1. Ca3Au2Sn4 (C2/m): DFT (r2SCAN) plasma energy ħω_p 3.66 eV, root mean square (RMS) electron velocity on the Fermi surface 6.04 ×10⁵ m/s, resistivity–mean free path product (ρλ) 23.7 ×10⁻¹⁶ Ω m², lowest plasma frequency ω_p 2.91 eV, maximum plasma frequency 4.03 eV, figure of merit ρλ along the optimal transport axis 19.9 ×10⁻¹⁶ Ω m²
2. CuGa5O8 (F-43m): DFT (r2SCAN) plasma energy ħω_p 1.29 eV, root mean square (RMS) electron velocity on the Fermi surface 1.70 ×10⁵ m/s, resistivity–mean free path product (ρλ) 118 ×10⁻¹⁶ Ω m²
3. CaFeZr2N4 (Cmcm): DFT (r2SCAN) plasma energy ħω_p 1.92 eV, root mean square (RMS) electron velocity on the Fermi surface 2.53 ×10⁵ m/s, resistivity–mean free path product (ρλ) 36.4 ×10⁻¹⁶ Ω m², lowest plasma frequency ω_p 1.36 eV, maximum plasma frequency 2.41 eV, figure of merit ρλ along the optimal transport axis 26.4 ×10⁻¹⁶ Ω m²
4. Ca2NiCu (R3m): r2SCAN+rVV10 plasma energy ħω_p 4.39 eV, root mean square (RMS) electron velocity on the Fermi surface 5.39 ×10⁵ m/s, resistivity–mean free path product (ρλ) 14.5 ×10⁻¹⁶ Ω m², lowest plasma frequency ω_p 4.27 eV, maximum plasma frequency 4.45 eV, figure of merit ρλ along the optimal transport axis 13.3 ×10⁻¹⁶ Ω m²
5. SrPd2Zn4 (P42/mnm): DFT (r2SCAN) plasma energy ħω_p 5.76 eV, root mean square (RMS) electron velocity on the Fermi surface 8.63 ×10⁵ m/s, resistivity–mean free path product (ρλ) 13.4 ×10⁻¹⁶ Ω m², lowest plasma frequency ω_p 5.08 eV, maximum plasma frequency 6.92 eV, figure of merit ρλ along the optimal transport axis 9.36 ×10⁻¹⁶ Ω m²
6. La2Ni4SnSb3 (P-4m2): DFT (r2SCAN) plasma energy ħω_p 3.97 eV, root mean square (RMS) electron velocity on the Fermi surface 4.78 ×10⁵ m/s, resistivity–mean free path product (ρλ) 15.7 ×10⁻¹⁶ Ω m², lowest plasma frequency ω_p 3.19 eV, maximum plasma frequency 4.30 eV, figure of merit ρλ along the optimal transport axis 13.4 ×10⁻¹⁶ Ω m²
7. Co5Cu (Amm2): DFT (r2SCAN) plasma energy ħω_p 6.52 eV, root mean square (RMS) electron velocity on the Fermi surface 5.20 ×10⁵ m/s, resistivity–mean free path product (ρλ) 8.54 ×10⁻¹⁶ Ω m², lowest plasma frequency ω_p 6.22 eV, maximum plasma frequency 7.00 eV, figure of merit ρλ along the optimal transport axis 6.95 ×10⁻¹⁶ Ω m²
8. La2Mg12Pt7 (P-6): DFT (r2SCAN) plasma energy ħω_p 3.64 eV, root mean square (RMS) electron velocity on the Fermi surface 4.95 ×10⁵ m/s, resistivity–mean free path product (ρλ) 20.1 ×10⁻¹⁶ Ω m², lowest plasma frequency ω_p 3.40 eV, maximum plasma frequency 4.06 eV, figure of merit ρλ along the optimal transport axis 15.3 ×10⁻¹⁶ Ω m²
9. Hf2Pd9Sb (P4/mmm): DFT (r2SCAN) plasma energy ħω_p 2.51 eV, root mean square (RMS) electron velocity on the Fermi surface 3.69 ×10⁵ m/s, resistivity–mean free path product (ρλ) 31.4 ×10⁻¹⁶ Ω m², lowest plasma frequency ω_p 1.72 eV, maximum plasma frequency 2.82 eV, figure of merit ρλ along the optimal transport axis 24.8 ×10⁻¹⁶ Ω m²
10. SrMg4Sn3 (P4/mmm): DFT (r2SCAN) plasma energy ħω_p 1.41 eV, root mean square (RMS) electron velocity on the Fermi surface 4.31 ×10⁵ m/s, resistivity–mean free path product (ρλ) 111 ×10⁻¹⁶ Ω m², lowest plasma frequency ω_p 1.36 eV, maximum plasma frequency 1.44 eV, figure of merit ρλ along the optimal transport axis 107 ×10⁻¹⁶ Ω m²
11. Mg2HfTa3N6 (C2/m): DFT (r2SCAN) plasma energy ħω_p 3.81 eV, root mean square (RMS) electron velocity on the Fermi surface 4.74 ×10⁵ m/s, resistivity–mean free path product (ρλ) 17.6 ×10⁻¹⁶ Ω m², lowest plasma frequency ω_p 2.64 eV, maximum plasma frequency 4.67 eV, figure of merit ρλ along the optimal transport axis 12.4 ×10⁻¹⁶ Ω m²
12. Sc3AgN (I4/mcm): DFT (r2SCAN) plasma energy ħω_p 2.64 eV, root mean square (RMS) electron velocity on the Fermi surface 2.38 ×10⁵ m/s, resistivity–mean free path product (ρλ) 19.2 ×10⁻¹⁶ Ω m², lowest plasma frequency ω_p 2.49 eV, maximum plasma frequency 2.91 eV, figure of merit ρλ along the optimal transport axis 15.5 ×10⁻¹⁶ Ω m²